First-principles data

When BaPo4Sr3 (No. 221) is calculated with PBEsol+D3, the heat of formation is -1.59 eV per atom.

We ran HSE06 hybrid DFT on the (010) surface plane of HRbS (No. 11) (5.0 Å film) and found that its computed lowest direct bandgap is 4.001 eV.

When YSc2Pd4In (R-3m) is calculated with MS-PBEl, the density of states within about 0.2 eV of the Fermi energy is 0.519 states/eV per atom.

We ran r²SCAN+SOC on the (11-20) surface plane of BPTa2 (No. 194) (5.0 Å film) and found that its work function is 4.38 eV.

We ran DFT (PBEsol) on MgRhRuZr (No. 216) and found that its unit-cell edge length a is 6.317 Å.

We ran DFT (PBEsol) on Mg2RhAu (P4/mmm) and found that its heat of formation is -0.54 eV per atom.

When the (001) surface plane of Cu4MnSe4 (No. 121) (16.7 Å film) is calculated with optPBE-vdW, the density of states within about 0.2 eV of the Fermi energy is 0.436 states/eV per atom, the spin polarization near the Fermi level is 86.45 % and the largest atomic spin magnetic moment is 3.348 Bohr magnetons.

When the (10-10) surface plane of Ag2InO4Sc (No. 164) (11.2 Å film) is calculated with HSE06 hybrid DFT, the computed E_gap is 2.00 eV.

When a Ga dopant on a Zn site (Ga(Zn)) (site 2 of 3) in α-P2Zn3 (No. 137) (1 in 24) is calculated with HSE06 hybrid DFT, the computed widest DOS gap near the Fermi level E_F is 0.583 eV and the computed energy gap between occupied and unoccupied states is 0.000 eV. As measured, undoped P2Zn3 (tetragonal, P42/nmc) has a band gap of 1.5 eV (direct).

When the (11-20) surface plane of MAX-phase CGaTi2 (7.6 Å film) is calculated with DFT (PBEsol), the specific surface energy is 2.64 J m⁻².

We ran r²SCAN+D3(BJ) on the (110) surface plane of AsCuO4 (No. 109) (9.0 Å film) and found that its ionization energy is 7.80 eV.

We ran r2SCAN meta-GGA on a neutral Ba monovacancy (v(Ba)) (11-fold site) in Ba2S4V (No. 11) (28-atom cell, from the pure elements) and found that its defect formation energy is 4.71 eV.